Calculated properties

Calculations on FrRh(SO4)2 (P-1) with r²SCAN yield a 4d orbital population per Rh atom (occupied states) of 7.3, a band center ε_4d − E_VBM of occupied Rh states of -2.05 eV, a 3p orbital population per S atom (occupied states) of 1.2, a band center ε_3p − E_VBM of occupied S states of -7.41 eV, a 2p orbital population per O atom (occupied states) of 4.9 and a band center ε_2p − E_VBM of occupied O states of -4.25 eV.
With r²SCAN, we obtain for Sn3Ge (P-4m2) a wavelength of the reflectance dip of 560 nm and a reflectance at the dip of 41 %.
Calculations on In6MgCa (P4/mmm, #123) with r²SCAN yield a hyperbolic bandwidth of 0.00 eV and an average imaginary part of the interband relative permittivity (800–2500 nm) of 61.
Calculations on Rh2NiSc (P4/mmm, #123) with r²SCAN yield a wavelength of the reflectance dip of 530 nm and a reflectance at the dip of 53 %.
Calculations on MnCuCe2S5 (Cmc2_1, #36) with r²SCAN yield a 5d orbital population per Ce atom (occupied states) of 1.9, a 4f orbital population per Ce atom (occupied states) of 1.1, a band center ε_4f − E_F of occupied Ce states of -0.54 eV, a 3d orbital population per Cu atom (occupied states) of 9.6, a band center ε_3d − E_F of occupied Cu states of -2.26 eV and a 3d orbital population per Mn atom (occupied states) of 5.3.
With r2SCAN+rVV10, we obtain for Cu2SiTe3 (Fdd2, #43) a band center ε_5p − E_VBM of occupied Te states of -3.85 eV.
With r²SCAN, we obtain for LaYIn2 (P4/mmm) an average La Bader charge of 1.15 e, an average Y Bader charge of 1.43 e and an average In Bader charge of -1.29 e.
With r2SCAN+rVV10, we obtain for C8H11ClCoN3O5P (C2/m, #12) a crystallographic density D_x of 1.88 g/cm³.
Calculations on Ir2Mo (Pnma, #62) with r²SCAN yield an enthalpy of formation of -0.36 eV atom⁻¹.
With r²SCAN, we obtain for BiTi2N (P6_3/mmc, #194) an unscreened free-carrier plasma energy ħω_p of 5.06 eV, a lowest principal unscreened plasma frequency of 4.30 eV, a lowest plasmon energy ħω_pl of 15.88 eV, a plasmonic figure of merit −ε′/ε″ at 633 nm of 0.25, a solar absorptance α_s (opaque) of 39 % and a fraction of daylight transmitted by a 10-nm-thick film of 27 %.
With r²SCAN, we obtain for Ir6Ta7 (R-3m, #166) an average Ta Bader charge of 1.08 e and an average Ir Bader charge of -1.26 e.
With r2SCAN+rVV10, we obtain for InBiSe3 (Pnma, #62) an average Bi Bader charge of 1.12 e, an average In Bader charge of 1.23 e and an average Se Bader charge of -0.78 e.
Calculations on HfMg2S4 (P4_122, #91) with HSE06 yield a calculated electronic band gap of 2.68 eV.
Calculations on InZr2Sc3 (Pmc2_1, #26) with r²SCAN yield an average volume per atom of 23.5 Å3/atom.
With r2SCAN+rVV10, we obtain for PmNaTe2 (R-3m, #166) a 5d orbital population per Pm atom (occupied states) of 1.9, a 5s orbital population per Te atom (occupied states) of 1.7, a band center ε_5s − E_VBM of occupied Te states of -10.13 eV, a 5p orbital population per Te atom (occupied states) of 4.8 and a band center ε_5p − E_VBM of occupied Te states of -1.69 eV.
Calculations on YPtP (P63/mmc) with r²SCAN yield an elastic constant C11 of 249 GPa, an elastic constant C12 of 143 GPa, an elastic constant C13 of 87.1 GPa, an elastic constant C33 of 160 GPa and an elastic constant C44 of 50.3 GPa.